compound & case & functional & remark & result \\
\hline
surface reaction Al(CH$_3$CH(CH$_2$)CH$_3$)(C5H5)(ad) → Al(CH$_3$CH(CH$_2$)CH$_3$)(ad) + C5H5(ad) on Al-terminated Ni$_2$Al$_3$ (10$\bar{1}$1) & - & optB88-vdW//rev-vdW-DF2 & this method puts whole depositions too far uphill & reaction energy (each species adsorbed separately) -0.98 eV \\
amorphous SiO$_2$ with one OH group per six Si atoms (Si$_{36}$O$_{75}$H$_6$ model) & reaction Si-O + H2S → Si-SH + H-O of one molecule with one Si-O bond, at one 1.61 Å bond picked as typical, with the attacked Si bonded to 4 O, and the leaving O to 2 Si at an angle of 156° to the bond & rev-vdW-DF2 on r²SCAN+rVV10 geometries & the same calculation in r2SCAN+rVV10 missed its lab check on reaction energies; the glass is a bond-switching model & reaction energy (from the free gas and the empty glass, negative if favourable) 1.15 eV \\